Computed values

compound, space group, functional, plasma energy [eV], √⟨v_F²⟩ [×10⁵ m/s], ρ0 × λ [×10⁻¹⁶ Ω m²], "ħω_p,min [eV]", Drude plasma energy (maximum over directions) [eV], product of resistivity and electron mean free path along the most favourable axis [×10⁻¹⁶ Ω m²]
Ti₂MnIr₂ZnAl₂, P4̄m2, r²SCAN, 2.90, 3.81, 23.5, 2.41, 3.12, 22.2
Zr₆VIr₅, Cmmm, r²SCAN, 3.68, 4.02, 15.6, 3.32, 4.18, 12.5
La₈Ga₂Al, Immm, r²SCAN, 2.39, 2.42, 22.8, 2.26, 2.50, 21.9
NbFeRh₆, P4/mmm, r²SCAN, 5.17, 4.80, 9.51, 4.88, 5.31, 9.19